- Ge(100)-(2×1), with one OH and one H on each dimer, and every OH on the same side of the row, intact adsorbed MoO2Cl2, coverage 0.78 per nm²: r2SCAN on r2SCAN+rVV10 geometries shift of the vacuum level by the adsorbate (relative to the adsorbate-free surface) 0.47 eV